First-principles data

* La2Ir2I [P6_3/mmc]: PET-OMat-S (machine-learned potential) formation energy per atom -1.05 eV/atom
* ordered SnSe0.5Te0.5 [R-3m]: DFT-LDA V/N 28.0 Å3/atom